Simulation summary

Formula & System & Theory & Remark & Result \\
\hline
H3PO4-mediated Si–N bond hydrolysis in Si(NH2)3–N(CH3)SiH3 (SiCN cluster model) in water & 3 further explicit waters, etchant at 1 mol/L, associative path & ωB97M-V/SMD//B3LYP-D4 & this method missed its lab check; in ωB97M-V/SMD it lies below a neighboring minimum, so is no barrier from that side & Gibbs free energy change from the isolated reactants to the fifth transition state, which involves 2 hydrogen transfers, at 25 °C -48.6 kJ mol⁻¹; Gibbs energy of the seventh transition state relative to the separated reactants (H transfer, 25 °C) -44.1 kJ/mol; Gibbs energy of the eighth transition state relative to the separated reactants (H transfer, 25 °C) -42.0 kJ/mol \\
In-Ga-Zn oxide (amorphous, 3:1:1 metal atomic ratio) & O atom (bonded to 4 In; 2.84 Å from the defect) at interstitial H (charge +1; as a hydroxyl; nearest metals In at 2.6 Å, In at 2.6 Å, In at 2.8 Å, In at 2.9 Å and In at 3.1 Å) & HSE06 on r²SCAN geometries & such values missed their lab check; a learned potential made the glass & nuclear quadrupole coupling constant C_Q of ¹⁷O 1.90 MHz \\